## CN at Ni-terminated Ni2Si(100) (δ phase, b < a < c axis convention) precovered by 7.6 Si per nm², lateral cell area: 1.05 nm²
rev-vdW-DF2 results
remark: this method missed its lab check on clean surfaces
formation energy (against CH4(g), NH3(g) and H2(g)): 2.59 eV
change in adsorption energy from the clean surface (positive if weaker): 0.64 eV

## gaseous SbEt, name: ethylantimony
binary-encounter-Bethe (BEB) theory on G0W0 levels//ωB97X-D3(BJ) results
remark: this method missed its lab check
peak total electron-impact ionization cross section: 11.5 Å²

## Al2O3 (amorphous, 7.2 surface OH per nm²), Si atom (in a molecule with no bond to the surface; bonded to 3 H and N; one of 3 alike) of intact adsorbed trisilylamine, areal coverage of 0.90 per square nanometer
PBEsol ΔSCF on r2SCAN+rVV10 geometries results
remark: not checked against measurements; one small patch, and a learned potential made the glass; the surface is metastable, as it has a lower form
core-level Si 2p3/2 binding-energy shift (relative to Si bonded to 3 H and N in gaseous SiH3(NSi2H6)): -1.39 eV

## F-containing a-HfO2 after O → 2 F exchange at 1.7 O/nm² (rearranged structure), A = 1.20 nm² per surface cell
r2SCAN+rVV10 results
remark: a rebuilt layer, which a real surface needn't reach; from a provisional projection; one patch of a glass that a learned potential made
mean ICOHP of the intact back bonds to F, O before the modification (surface Hf bonded to 1 F of the added atoms): -4.60 eV
mean ICOHP of the intact back bonds to F, O after the modification (surface Hf bonded to 1 F of the added atoms): -4.14 eV